Calculated properties

According to HSE06 + spin-orbit coupling, In0.125Ga0.875As0.875P0.125/Al0.4375Ga0.5625As0.0625P0.9375, coherently strained to (001)-oriented AlAs0.9375P0.0625 has a conduction band offset (second layer relative to the first layer) of 0.0459 eV, a valence band offset (first layer relative to the second layer) of 0.519 eV, a calculated Eg(first layer) of 1.22 eV and a calculated Eg(second layer) of 1.79 eV.
At the HSE06 + spin-orbit coupling level, In0.0625Al0.9375As0.625Sb0.375/InGaAs (In fraction 0.5), coherently strained to (001)-oriented InP shows a conduction band offset (second layer relative to the first layer) of -0.817 eV, a valence band offset (first layer relative to the second layer) of -0.0842 eV, a calculated Eg(first layer) of 1.55 eV and a calculated Eg(second layer) of 0.652 eV.
At the HSE06 + spin-orbit coupling level, Si0.65625Ge0.3125Sn0.03125/SiSn (Sn fraction 0.0625), coherently strained to (001)-oriented Ge shows a conduction band offset (second layer relative to the first layer) of -0.196 eV, a valence band offset (first layer relative to the second layer) of 0.105 eV, a calculated Eg(first layer) of 0.636 eV and a calculated Eg(second layer) of 0.545 eV.
At the HSE06 + spin-orbit coupling level, CdSe/Zn0.0625Cd0.1875Mg0.75Se, coherently strained to (001)-oriented Zn0.125Cd0.875Se shows a conduction band offset (second layer relative to the first layer) of 0.925 eV, a valence band offset (first layer relative to the second layer) of 0.529 eV, a calculated Eg(first layer) of 1.37 eV and a calculated Eg(second layer) of 2.83 eV.
At the HSE06 + spin-orbit coupling level, AlSb/HgZnTe (Hg fraction 0.1875), coherently strained to (110)-oriented AlSb (remark: this method failed a lab check: barrier for electrons) shows a conduction band offset (second layer relative to the first layer) of -0.309 eV.
At the HSE06 + spin-orbit coupling level, InAsSb (Sb fraction 0.375)/In0.3125Ga0.6875As0.0625Sb0.9375, coherently strained to (001)-oriented InAs0.625Sb0.375 (remark: a layer has next to no gap) shows a conduction band offset (second layer relative to the first layer) of 0.473 eV, a valence band offset (first layer relative to the second layer) of -0.266 eV, a calculated Eg(first layer) of 0.00490 eV and a calculated Eg(second layer) of 0.212 eV.
According to HSE06 + spin-orbit coupling, Ge/SiGe (Ge fraction 0.25), coherently strained to (001)-oriented Ge0.96875Sn0.03125 has a conduction band offset (second layer relative to the first layer) of -0.584 eV, a valence band offset (first layer relative to the second layer) of 0.375 eV, a calculated Eg(first layer) of 0.665 eV and a calculated Eg(second layer) of 0.456 eV.
According to HSE06 + spin-orbit coupling, MgSSe (Se fraction 0.5625)/HgZnSe (Hg fraction 0.3125), coherently strained to (001)-oriented GaAs has a conduction band offset (second layer relative to the first layer) of -1.25 eV, a valence band offset (first layer relative to the second layer) of -1.22 eV, a calculated Eg(first layer) of 3.72 eV and a calculated Eg(second layer) of 1.26 eV.